Calculated properties

compound; case; theory; remark; result
methylated amorphous SiO2 (a model of SiOCH), with 2.8 Si-CH3 and 1.4 OH per nm², carrying the product of Mo(CO)6 → Mo(CO)5* + CO; reaction Mo(CO)5* + H2 → Mo(CO)4(H2)* + CO, 1.45 nm² cell; optB88-vdW//r2SCAN+rVV10; "not checked against measurements; one patch of a glass that a learned potential made; the ligand could probably leave far faster unaided; the slab may have a lower form"; "activation energy from the adsorbed state 1.41 eV; ETS relative to the separated reactants 1.26 eV"
amorphous WO3 with 4.1 OH per nm² (a model of tungsten's native oxide), carrying the product of O-H* + Mo(NMe2)4 → O-Mo(NMe2)3* + HNMe2; reaction Mo(NMe2)3* + H2 → MoH(NMe2)2* + HNMe2, slab cell with a surface area of 1.46 nm²; optB88-vdW//r2SCAN+rVV10; "not checked against measurements; one patch of a glass that a learned potential made; the precursor's own reaction is doubtful"; "activation energy from the adsorbed state 1.01 eV; ETS relative to the separated reactants 0.91 eV; reaction energy with the products still adsorbed, referenced to the separated reactants -0.13 eV; ΔE_rxn (separated reactants → separated products) 1.16 eV; desorption energy of the gaseous by-product 1.29 eV"
bare Ru(0001); "reaction [C4H10O3Si]H* + RuO4 → [C4H10O3Si]ORuO2(OH)* at a full inhibitor layer of butyltrihydroxysilane (bound by Si(nBu)(OH)3 → SiC4H11O3* + ½ H2; 5.1 per nm²), 1.57 nm² cell"; rev-vdW-DF2//r2SCAN+rVV10; "not checked against measurements; the adsorbed precursor is ionized, so this holds only at about one per cell"; activation energy from the adsorbed state 1.42 eV
β-Si3N4(0001) functionalized with Si-H (6.0 nm⁻²) and NH (6.0 nm⁻²); reaction Si-H* + RuCp2 → Si-Ru(C5H5)* + CpH (RuCp2 = bis(cyclopentadienyl)ruthenium), slab cell with a surface area of 1.50 nm²; HSE06-D3(BJ)//r2SCAN+rVV10; "r2SCAN+rVV10 missed its lab check on barriers; a lower path may exist"; "activation energy from the adsorbed state 2.76 eV; ETS relative to the separated reactants 1.99 eV"
Cl-covered m-HfO2(-111) (terminal: 2.3 nm⁻², bridging: 6.9 nm⁻²); reaction Ru(dmbd)(CO)3 → Ru(dmbd)(CO)2* + CO (Ru(dmbd)(CO)3 = tricarbonyl(2,3-dimethylbutadiene)ruthenium), slab cell with a surface area of 1.31 nm²; rev-vdW-DF2//r2SCAN+rVV10; "r2SCAN+rVV10 missed its lab check on barriers; includes the strain of a crowded layer"; "activation energy from the adsorbed state 1.69 eV; ETS relative to the separated reactants 1.17 eV"
Ge(100) (2×1) reconstructed surface with every dimer atom capped by one H; reaction Ge-H* + AsH3 → Ge-AsH2* + H2, slab cell with a surface area of 1.28 nm²; r2SCAN+rVV10; "this method missed its lab check on barriers; a lower path may exist"; "activation energy from the adsorbed state 1.86 eV; ETS relative to the separated reactants 1.63 eV"
amorphous MoO3 with 4.1 OH per nm² (a model of molybdenum's native oxide); "reaction O-H* + Ru(EtCp)2 → O-Ru(EtCp)* + EtCpH (Ru(EtCp)2 = bis(ethylcyclopentadienyl)ruthenium) at a full inhibitor layer of bis(dimethylamino)dimethylsilane (bound by SiMe2(NMe2)2 + H* → SiC4H12N* + C2H7N; 2.0 per nm²), less one molecule per cell,, 1.46 nm² cell"; optB88-vdW//r2SCAN+rVV10; "not checked against measurements; from a constrained structure, not a true saddle; one patch of a glass that a learned potential made; the adsorbed precursor is ionized, so this holds only at about one per cell"; activation energy from the adsorbed state 1.81 eV
amorphous Al2O3 with 7.2 OH per nm², carrying the product of O-H* + MoOF4 → O-MoOF3* + HF; reaction MoOF3* + H2 → MoHF3(OH)*, 1.11 nm² cell; ωB97M-V//r2SCAN+rVV10; "not checked against measurements; a lower path may exist; one patch of a glass that a learned potential made; the slab has a lower form"; "activation energy from the adsorbed state 2.26 eV; ETS relative to the separated reactants 2.14 eV"
clean TiN (100) facet; reaction Ru(acac)2(CO)2 → Ru(acac)(CO)2* + acac* (Ru(acac)2(CO)2 = bis(acetylacetonato)dicarbonylruthenium), slab cell with a surface area of 1.78 nm²; RPBE//r2SCAN+rVV10; "r2SCAN+rVV10 missed its lab check on barriers; from a constrained structure, not a true saddle; the adsorbed molecule has a nearly broken bond"; activation energy from the adsorbed state 1.03 eV
(2×1)-reconstructed Si(100) with each dimer capped by one NH2 and one H (NH2 groups all on the same side of the row); reaction Mo(CO)6 → Mo(CO)5* + CO, slab cell with a surface area of 1.18 nm²; optB88-vdW//r2SCAN+rVV10; r2SCAN+rVV10 missed its lab check on barriers; "activation energy from the adsorbed state 1.32 eV; ETS relative to the separated reactants 0.70 eV"
bare Pt(111) slab; "reaction Ru(acac)2(CO)2 → C12H13O6Ru* + H* (by C-H scission; Ru(acac)2(CO)2 = bis(acetylacetonato)dicarbonylruthenium), slab cell with a surface area of 1.67 nm²"; RPBE//r2SCAN+rVV10; "r2SCAN+rVV10 missed its lab check on barriers; the adsorbed molecule has a nearly broken bond"; activation energy from the adsorbed state 1.12 eV
amorphous TiO2 with adsorbed O-Mo(PhEt)(PhEt·H)* (OH density 4.1 per nm²) from the addition of bis(ethylbenzene)molybdenum to O-H* with no gas-phase byproduct; reaction Mo(PhEt)(PhEt·H)* + H2 → Mo(PhEt·H)(H2)* + PhEt (with the co-reactant's H-H bond parted), slab cell with a surface area of 1.46 nm²; optB88-vdW//r2SCAN+rVV10; "not checked against measurements; a higher saddle may lie on the way; a lower path may exist; an unconfirmed saddle; its electronic state is in doubt; one patch of a glass that a learned potential made; the precursor's own reaction is doubtful"; "activation energy from the adsorbed state 1.33 eV; ETS relative to the separated reactants 1.21 eV"
bare TiC(100); "reaction C4H9S* → C4H9* + S* at a full inhibitor layer of butanethiol (bound by BuSH → C4H9S* + H*; 2.5 per nm²), 1.21 nm² cell"; RPBE//r2SCAN+rVV10; r2SCAN+rVV10 missed its lab check on layers' densities and losses; ΔE‡ 0.76 eV
amorphous Si2N2O (1.7 NH2/nm², 3.4 OH/nm², 3.4 NH/nm²); reaction O-H* + Ru(PhEt)(Et-chd) → O-Ru(PhEt)(Et-chd·H)* (Ru(PhEt)(Et-chd) = (1-ethyl-1,4-cyclohexadiene)(ethylbenzene)ruthenium), slab cell with a surface area of 1.18 nm²; rev-vdW-DF2//r2SCAN+rVV10; "r2SCAN+rVV10 missed its lab check on barriers; a lower path may exist; its edge-sharing tetrahedra may be unusually reactive; one patch of a glass that a learned potential made; the slab has a lower form"; "activation energy from the adsorbed state 1.53 eV; ETS relative to the separated reactants 0.70 eV"
disordered RuO2 layer on Ru(0001), with 3.8 OH per nm² (a model of ruthenium's native oxide), carrying the product of O-H* + MoOF4 → O-MoOF3* + HF; reaction MoOF3* + H2 → MoHF3(OH)*, slab cell with a surface area of 1.57 nm²; rev-vdW-DF2//r2SCAN+rVV10; "not checked against measurements; its electronic state is in doubt; one patch of a glass that a learned potential made"; "activation energy from the adsorbed state 1.91 eV; ETS relative to the separated reactants 1.82 eV; reaction energy with the products still adsorbed, referenced to the separated reactants 1.01 eV"
bare Cu(111) slab; reaction SiMe2Cl2 → SiMe2Cl* + Cl* (SiMe2Cl2 = dichlorodimethylsilane), slab cell with a surface area of 0.88 nm²; RPBE//r2SCAN+rVV10; r2SCAN+rVV10 missed its lab check on barriers; "activation energy from the adsorbed state 1.32 eV; ETS relative to the separated reactants 1.74 eV"
Si0.5Ge0.5(100)-(2×1), with one H on each dimer atom; reaction RuCp2 → Ru(C5H5)* + C5H5* (RuCp2 = bis(cyclopentadienyl)ruthenium), 1.22 nm² cell; optB88-vdW//r2SCAN+rVV10; "r2SCAN+rVV10 missed its lab check on barriers; a lower path may exist; one random arrangement of the alloy; other bonds change too; the saddle covers only part of the step"; "activation energy from the adsorbed state 2.81 eV; ETS relative to the separated reactants 2.12 eV"
m-ZrO2(-111) hydroxylated with 4.5 bridging OH nm⁻²; reaction Ru(cymene)(chd) → Ru(cymene)* + chd (Ru(cymene)(chd) = (1,3-cyclohexadiene)(p-cymene)ruthenium), slab cell with a surface area of 1.33 nm²; optB88-vdW//r2SCAN+rVV10; "r2SCAN+rVV10 missed its lab check on barriers; a higher saddle may lie on the way; a lower path may exist; an approximate top, which may be no true saddle; crowded by its periodic images; other bonds change too"; "activation energy from the adsorbed state 2.28 eV; ETS relative to the separated reactants 0.98 eV"
Cu2O(100) with 5.6 bridging OH per nm² (a model of copper's native oxide), carrying the product of O-H* + RuCpEt(CO)2 → O-RuEt(CO)2* + CpH; reaction RuEt(CO)2* + H2 → RuH(CO)2* + C2H6, slab cell with a surface area of 1.43 nm²; rev-vdW-DF2//r2SCAN+rVV10; "not checked against measurements; a higher saddle may lie on the way; the path was followed in a higher electronic state; the precursor's own reaction is doubtful"; "activation energy from the adsorbed state 1.11 eV; ETS relative to the separated reactants 1.05 eV"
pristine C54-TiSi2(001); "reaction C5H7O2* + H2O → Hacac + OH* at a full inhibitor layer of acetylacetone (enol) (bound by Hacac → C5H7O2* + H*; 2.6 per nm²), slab cell with a surface area of 1.57 nm²"; optB88-vdW//r2SCAN+rVV10; "r2SCAN+rVV10 missed its lab check on layers' densities and losses; includes a rearrangement of the surface; the slab has a lower form"; activation energy from the adsorbed state 0.54 eV
bare Mo(110) slab; "reaction C6H13S* → C6H13* + S* at a full inhibitor layer of hexanethiol (bound by HexSH → C6H13S* + ½ H2; 5.9 per nm²), slab cell with a surface area of 1.54 nm²"; RPBE//r2SCAN+rVV10; r2SCAN+rVV10 missed its lab check on layers' densities and losses; ΔE‡ 0.96 eV
bare tetragonal W2N(001), of the β-Mo2N type; reaction Ru(tmm)(CO)3 → Ru(tmm)(CO)2* + CO* (Ru(tmm)(CO)3 = tricarbonyl(trimethylenemethane)ruthenium), 1.46 nm² cell; RPBE//r2SCAN+rVV10; "r2SCAN+rVV10 missed its lab check on barriers; an unconfirmed saddle; its electronic state is in doubt; the adsorbed molecule has a nearly broken bond; the saddle may be that of another motion; the slab has a lower form"; activation energy from the adsorbed state 0.76 eV
hydroxylated (0001) face of hexagonal La2O3 at an areal OH density of 10.0 nm⁻²; reaction O-H* + Ru(dmbd)(CO)3 → O-Ru(CO)3(dmbd·H)* (Ru(dmbd)(CO)3 = tricarbonyl(2,3-dimethylbutadiene)ruthenium), slab cell with a surface area of 1.20 nm²; r2SCAN+rVV10; "this method missed its lab check on barriers; a lower path may exist; other bonds change too; the slab has a lower form; the surface has many forms, and lower ones may exist"; "activation energy from the adsorbed state 1.72 eV; ETS relative to the separated reactants 0.88 eV"
a-InGaZnO4 with a surface OH coverage of 6.9 per nm²; reaction O-H* + MoF6 → O-MoF5* + HF (with that O pulled off the surface in the product's settled form), slab cell with a surface area of 1.16 nm²; r2SCAN+rVV10; "this method missed its lab check on barriers; a lower, reacted state exists; includes a rearrangement of the surface; one patch of a glass that a learned potential made; other bonds change too; the slab has a lower form"; activation energy from the adsorbed state 1.30 eV
GaN(0001), with OH on three in four of the top Ga atoms and H2O on the rest; reaction O-H* + MoCl5 → O-MoCl4* + HCl, 1.05 nm² cell; optB88-vdW//r2SCAN+rVV10; "r2SCAN+rVV10 missed its lab check on barriers; a higher saddle may lie on the way; a lower, reacted state exists; includes a surface proton's move; other bonds change too; the polar slab has an unscreened field; the slab has a lower form"; activation energy from the adsorbed state 1.15 eV
wurtzite-structure (B4) CoO(0001) with 5.7 bridging OH per nm², standing in for the native oxide of cobalt; "reaction C6H11O* + H* → C6H12O at a full inhibitor layer of 3-hexyne (bound by hexyne + H* → C6H11*; 2.8 per nm²), slab cell with a surface area of 1.40 nm²"; r2SCAN+rVV10; "this method missed its lab check on layers' densities and losses; the saddle may be that of another motion"; ΔE‡ 1.76 eV
bare Rh(111) slab; "reaction C4H9S* → C4H8 + SH* at a full inhibitor layer of butanethiol (bound by BuSH → C4H9S* + ½ H2; 7.0 per nm²), slab cell with a surface area of 0.99 nm²"; optB88-vdW//r2SCAN+rVV10; "r2SCAN+rVV10 missed its lab check on layers' densities and losses; a higher saddle may lie on the way; a lower path may exist; its electronic state is in doubt; r2SCAN+rVV10's magnetism here may be an artefact"; ΔE‡ 2.32 eV
hydroxylated wurtzite ZnO(0001), with 5.6 bridging OH per nm²; reaction Mo(CO)6 → Mo(CO)5* + CO, 1.08 nm² cell; r2SCAN+rVV10; "this method missed its lab check on barriers; the polar slab has an unscreened field"; "activation energy from the adsorbed state 0.92 eV; ETS relative to the separated reactants 0.33 eV"
bare W-terminated WC(0001); "reaction Ru(EtCp)2 → C14H17Ru* + H* (by C-H scission; Ru(EtCp)2 = bis(ethylcyclopentadienyl)ruthenium) at a full inhibitor layer of (dimethylamino)trimethylsilane (bound by SiMe3(NMe2) → SiC4H12N* + CH3*; 1.1 per nm²), slab cell with a surface area of 0.88 nm²"; optB88-vdW//r2SCAN+rVV10; "not checked against measurements; an unconfirmed saddle; crowded by its periodic images"; activation energy from the adsorbed state 0.93 eV
AlN(0001), with NH2 on three in four of the top Al atoms and NH3 on the rest, carrying the product of N-H* + MoCp2H2 → N-MoH2(C5H5)* + CpH; reaction MoH2(C5H5)* + H2 → MoH3* + CpH, slab cell with a surface area of 1.00 nm²; rev-vdW-DF2//r2SCAN+rVV10; "not checked against measurements; a higher saddle may lie on the way; a spin crossing wasn't calculated; the polar slab has an unscreened field; the precursor's own reaction is doubtful"; "activation energy from the adsorbed state 1.22 eV; ETS relative to the separated reactants 1.14 eV"